Computed values

Q: What does rev-vdW-DF2 give for transfer of the CH3C(O)CHC(CH2)O ligand from adsorbed Rh(CH3C(O)CHC(CH2)O) to the Rh(111) surface, giving Rh* and CH3C(O)CHC(CH2)O*?
A: The r(Rh···O) of the scissile bond in the transition structure is 2.38 Å, the ν‡ (magnitude of the imaginary frequency, fixed slab) is 40 1/cm, the transition-state net Bader charge of the adsorbate is -0.53 e and the ΔE_ZPE‡ for the forward reaction is -0.01 eV.

Task: estimate the HSE06 on r2SCAN+rVV10 geometries result for layered hexagonal AlN doped with 4.17 cat% B, held flat (+3% biaxial strain relative to the wurtzite phase's (0001) plane, one Al46B2N48 SQS cell) (remark: this method missed its lab check).
Answer: calculated energy gap (counting any defect levels) 4.56 eV

Q: What does optB88-vdW//r2SCAN+rVV10 give for the reaction Mo(NMe2)3* + H2 → MoH(NMe2)2* + HNMe2 on amorphous SiO2 with 4.1 OH per nm², carrying the product of O-H* + Mo(NMe2)4 → O-Mo(NMe2)3* + HNMe2 (1.45 nm² cell) (remark: not checked against measurements; a structure isn't fully relaxed; one patch of a glass that a learned potential made; the slab has a lower form)?
A: The transition-state level, with the zero of energy at the separated reactants is 0.99 eV, the energy of the separated products relative to the separated reactants is 0.98 eV and the gaseous product desorption energy is 0.70 eV.

Q: What does PBEsol give for a vacancy of Cu in Cu [Fm-3m] (in the lowest form on its migration path) (remark: this method missed its lab check)?
A: The relaxation volume ΔV_rel is -3.9 Å^3.

Task: estimate the HSE06 on r2SCAN+rVV10 geometries result for Zn/Ta co-doped zinc-blende GaN (33.3% Zn and 16.7% Ta, as fractions of cation sites) (0 GPa, Ga24Zn16Ta8N48 quasirandom supercell, single configuration) (remark: not checked against measurements).
Answer: energy above the wurtzite phase 42.4 meV per formula unit

Q: What does ωB97M-V/SMD//B3LYP-D4 give for the second saddle point on the path by which water, aided by HF, cleaves the Si–O bond of the SiO2 model compound Si(OH)F2-OSiH3 in aqueous solution (3 further explicit waters, etchant at 1 mol/L, associative path; at this point: 3 H transfers)?
A: The Wiberg bond order (WBO) of the silicon–oxygen bond to the leaving group is 0.69, the IAO partial charge of the central Si is 1.97 e and the charge of the departing O atom in the intrinsic atomic orbital basis is -1.03 e.

Task: estimate the transition-state theory on RPBE//r2SCAN+rVV10 result for the ligand transfer F* + SnCl4 → Cl* + SnFCl3, which hands Cl to a top Hf atom (originally bonded to 5 F and 1 O) on a-HfO2 with an areal fluorine density of 6.7×10¹⁴ cm⁻² (1.19 nm² slab cell) (remark: r2SCAN+rVV10 missed its lab check on barriers; a higher saddle may lie on the way; a lower path may exist; one patch of a glass that a learned potential made; the barrier may be largely the molecule's release from another site; the products lie above the transition state; the surface is metastable, as it has a lower form).
Answer: log10 of the gas-surface reaction rate per open site in s⁻¹ at 1 Torr and 150 °C, gas phase as the initial state -14.9, log10 of the gas-surface reaction rate per open site in s⁻¹ at 1 Torr and 250 °C, gas phase as the initial state -12.1 and log10 of the gas-surface reaction rate per open site in s⁻¹ at 1 Torr and 350 °C, gas phase as the initial state -10.2

Task: estimate the HSE06 result for nitrogen at the oxygen position (NO) in B1 magnesia (charge +2, spin 1/2, about C2v symmetry, nucleus: Mg with 5 O at 1.93 to 2.16 Å and 1 N at 1.98 Å, 1.98 Å from the atom with the most spin, mean of 2 alike) (remark: this charge is never the stable one; the isotropic part lacks core polarization).
Answer: principal value of A(²⁵Mg) with the lowest magnitude 1.52 MHz, magnesium-25 hyperfine interaction along the principal axis of second-strongest coupling 2.38 MHz and largest-magnitude principal value of the ²⁵Mg hyperfine tensor 2.44 MHz